{"compound": "baddeleyite (zirconium dioxide)", "system": "Ga_Zr-V_O complex, charge -2, spin 1/2, on the O site with 3 Zr at a mean 2.09 Å, about C1 symmetry, nucleus: Zr with 7 O at 2.09 to 2.27 Å, 3.36 Å from the atom with the most spin", "method": "HSE06", "remark": "not checked against measurements", "quadrupolar coupling constant of ⁹¹Zr [MHz]": -21.4, "electric field gradient asymmetry parameter": 0.09}